DFT results

CoGaPtSc (F-43m, #216) / r2SCAN / magnetization M: 0.27 μ_B/atom
HgS2SeZn2(11-20) (P3m1, #156), 4.0 Å thick layer / HISS+SOC / calculated smallest direct gap: 3.366 eV
CoCuPt2NiAl5 (Amm2) / LDA / magnetization M: 0.01 μ_B/atom
CoPd5 (Cmmm), (100) surface, 5.7 Å film / HSE03 / work function Φ: 4.87 eV
Al2IrMg4Pt(11-20) (P-6m2, #187), 6.5 Å thick layer / HSE06 (remark: doubtful: it includes the strain energy of another functional's geometry) / E_surf: 1.36 J m-2
AlHfRh(001) (Pnma, #62), 11.2 Å thick layer / vdW-DF3-opt1 (remark: doubtful: it includes the strain energy of another functional's geometry) / E_surf: 2.10 J m-2
Mo4TaTi2W2(001) (C2/m, #12), 13.4 Å thick layer / HSE06 / average DOS within approximately ±0.2 eV of the Fermi level: 0.692 states/eV per atom
ordered Cd0.6Zn0.4Se0.6Te0.4 (P1, #1), In_Zn defect (next to 3 Se and 1 Te), 1-in-6 replacement / PBEsol (remark: doubtful) / net spin magnetic moment per cell: 0.158 μ_B / largest local spin magnetic moment μ_spin: 0.031 μ_B
Co2Fe3Ni4Pt3 (Pm, #6), neutral Fe_Co defect (next to 4 Fe, 5 Ni and 3 Pt), 24-atom simulation cell, with respect to the elemental phases / MACE-MPA-0 (machine-learned potential) / E_form: -0.05 eV
ordered Hf0.6Ti0.4S0.4Se1.6 (C2/m, #12), neutral S_Se defect (site 3 of 4), 45-site supercell / r²SCAN+D3(BJ) / mean radial displacement of the defect's first coordination shell (positive outward): -0.026 angstrom / maximum host-atom displacement Δr_max: 0.034 angstrom
Ti4NbN4 (I4/m), (100) surface, 10.0 Å film / HSE03 / calculated electronic band gap: 0.00 eV
Sc2SeSi(001) (Cmcm, #63), 5.6 Å thick layer / r²SCAN+SOC (remark: doubtful: it includes the strain energy of another functional's geometry) / E_surf: 1.29 J m-2
Fe2S3N (Pm) / r2SCAN / incompressibility: 163 GPa
Nb7Rh6 (R-3m), (10-11) surface, 8.9 Å film / LDA / average DOS within approximately ±0.2 eV of the Fermi level: 1.190 states/eV per atom
roterbärite (BiCuPdSe3), (010) facet, 4.0 Å thick layer / HISS / calculated smallest direct gap: 1.002 eV
ordered Ge0.5Si2.5C(11-20) (P3m1, #156), 6.7 Å thick layer / HSEsol / calculated smallest direct gap: 1.024 eV